Calculated properties

the reaction Ru(chd)(CO)3* → Ru(CO)3* + chd* on Ru(0001) precovered with 7.5 O per nm² (1.59 nm² cell, chd: 1,3-cyclohexadiene) was studied in RPBE//rev-vdW-DF2 (remark: only an estimate, as no saddle converged; the clean surface's value is doubtful), where its TS energy shift, covered minus clean surface, gas-referenced equals 0.74 eV.
the dissociation of adsorbed CCHC to adsorbed CHC and C on the Rh(111) surface with atomic oxygen preadsorbed at a coverage of 13.9 nm⁻² (A = 1.01 nm²) was studied in r²SCAN+rVV10//rev-vdW-DF2 (remark: the same calculation in rev-vdW-DF2 missed its lab check on clean surfaces' barriers; the saddle has no imaginary mode on a rigid slab; the surface itself rearranges; the layer rearranges into a higher form than its reference, and a lower one may exist; the barrier may be too low, as DFT didn't follow the whole path; the slab's lower magnetic state isn't used), where its TS energy shift, covered minus clean surface, gas-referenced equals 4.80 eV.
Within optB88-vdW//rev-vdW-DF2, the decomposition of adsorbed Mo(N(CH3)2)4 to adsorbed Mo(CH3NCH2)(N(CH3)2)3 and adsorbed H on molybdenum (110) precovered with 9.1 carbon atoms per square nanometer (A = 1.75 nm²) (remark: the same calculation in rev-vdW-DF2 missed its lab check on clean surfaces' barriers; the layer has a lower arrangement that the search missed; the surface itself rearranges; counts from the reactant's rearranged layer; may include a further rebuilding of the surface; the clean surface's value is doubtful; the clean surface's cell may differ in width) is found to have a TS energy shift, covered minus clean surface, gas-referenced of -0.26 eV.
surface dissociation of OH* to H* + O* on Ir(111) precovered by oxygen (9.7 atoms nm⁻²) (A = 1.03 nm²) was studied in rev-vdW-DF2 (remark: this method missed its lab check on clean surfaces' barriers; the barrier may be too high, as the path starts above the reactants' lowest state; the layer rearranges into a higher form than its reference, and a lower one may exist; the search may have missed a lower arrangement of the layer), where its TS energy shift, covered minus clean surface, gas-referenced equals 1.25 eV.